DFT results

Within DFT (PBEsol), a neutral Ti vacancy in TiTa2Mo3 (P4/mmm) (24-atom cell) is found to have a density of states within about 0.4 eV of the Fermi level of 1.044 states/eV per atom.

Nb3Ge2 (P4/mbm) was studied in r2SCAN+rVV10, where its density of states within about 0.4 eV of the Fermi level equals 0.525 states/eV per atom.

Within r2SCAN meta-GGA, Ta₂NbIr (P4₂/mmc, no. 131) is found to have a density of states within about 0.4 eV of the Fermi level of 0.570 states/eV per atom.

Within HISS, a neutral Hᵢ center in Au₄Al (I4/m, no. 87) (calculated in a cell of 25 atoms) is found to have a density of states within about 0.4 eV of the Fermi level of 0.211 states/eV per atom.

Within r2SCAN+SOC, a Ga_Zn center (8-fold site) in Ca₂Ag₄Zn₃Al (C222, no. 21) (on 1 of 9 sublattice sites) (remark: doubtful) is found to have a density of states within about 0.4 eV of the Fermi level of 0.384 states/eV per atom.

Within r2SCAN+rVV10, an I_Te center (next to 3 Mo) in MoVS₃Te (P3m1, no. 156) (x_I = 25%) is found to have a density of states within about 0.4 eV of the Fermi level of 0.304 states/eV per atom, a spin polarisation near the Fermi level of -11.38 %, a net spin moment of the cell of 3.759 μB and a largest spin moment on one atom of 1.180 μB.

Ca5LaAg4Ga2 (Cmmm) (close pair) was studied in HISS, where its density of states within about 0.4 eV of the Fermi level equals 0.538 states/eV per atom.

A neutral Va_Ni center (site 2 of 3) in PtNi₅Al₆ (Cmmm, no. 65) (calculated in a cell of 36 atoms) was studied in r2SCAN+rVV10, where its density of states within about 0.4 eV of the Fermi level equals 0.401 states/eV per atom.

PdPt₃Cu₄ (Im-3m, no. 229) was studied in HSE06 hybrid DFT (remark: doubtful: the average over energy may be far from the value at the Fermi level itself, and can even change the other way), where its density of states within about 0.4 eV of the Fermi level equals 0.682 states/eV per atom.

Within HSE06 hybrid DFT, a Sn_Zn center in Y₄Au₃Zn (P4/mmm, no. 123) (on 1 of 4 sublattice sites) is found to have a density of states within about 0.4 eV of the Fermi level of 0.485 states/eV per atom.

Within DFT (PBEsol), Ni substituting for Cu in SrCu2O3 (Cmmm) (1 in 12) is found to have a density of states within about 0.4 eV of the Fermi level of 0.420 states/eV per atom, a spin polarisation near the Fermi level of -4.86 %, a net spin moment of the cell of 0.214 μB and a largest spin moment on one atom of 0.134 μB.

Within MS-PBEl, Pd substituting for Pt in Pt2AgSe4 (I41/amd) (1 in 8) is found to have a density of states within about 0.4 eV of the Fermi level of 0.444 states/eV per atom.